First-principles data

| Crystal | System | Method | Remark | Length of the new C-Zr bond in the product [Å] |
|---|---|---|---|---|
| β-ZrF4(100) | ligand transfer F* + Al(CH3)3 → CH3* + AlF(CH3)2, which hands CH3 to a top Zr atom (originally bonded to 6 F; already with 1 CH3 in place of as many F), 1.54 nm² cell | r2SCAN+rVV10 | the product has a lower form | 2.21 |